- AlB<sub>3</sub>N<sub>4</sub> (P3m1, no. 156), (11-20) biaxial strain, ε = -2%: PET-MAD-S 1.6 (machine-learned potential) volume 6.8 Å3/atom
- Ge2SiC (Pmm2), +2% uniaxial strain along [010]: WC volume 16.4 Å3/atom
- ScGe<sub>2</sub>SbTe<sub>5</sub> (P3m1, no. 156), (10-10) biaxial strain, ε = +1%: rev-vdW-DF2 volume 29.5 Å3/atom
- TaW<sub>3</sub>Si<sub>8</sub> (Immm, no. 71): PET-OMat-S (machine-learned potential) volume 13.9 Å3/atom
- TiPbN<sub>2</sub> (P-6m2, no. 187): PBEsol volume 15.1 Å3/atom
- Fe<sub>7</sub>Cr<sub>5</sub>Y (Imm2, no. 44), (001) biaxial strain, ε = -1%: PBEsol volume 11.7 Å3/atom
- Ti<sub>3</sub>CN<sub>2</sub> (P-3m1, no. 164), (0001) biaxial strain, ε = -0.8%: PBE volume 9.7 Å3/atom
- Pd<sub>3</sub>CoGeSi<sub>3</sub> (Pm, no. 6), 2 GPa: PET-MAD-S 1.6 (machine-learned potential) volume 14.0 Å3/atom
- PtRu (P-6m2, no. 187), (11-20) biaxial strain, ε = -3%: PET-OMat-S (machine-learned potential) volume 14.4 Å3/atom
- SnGaCu<sub>6</sub> (Pmm2, no. 25), (001) biaxial strain, ε = +1.6%: PBEsol volume 13.1 Å3/atom
- Zn<sub>3</sub>Cd<sub>3</sub>S<sub>4</sub>Se<sub>2</sub> (P3m1, no. 156), (0001) biaxial strain, ε = -3%: PET-MAD-S 1.6 (machine-learned potential) volume 22.5 Å3/atom
- ordered Hg<sub>3</sub>P<sub>0.5</sub>Sb<sub>0.5</sub> (P-6m2, no. 187): PBE+D3(BJ) volume 23.4 Å3/atom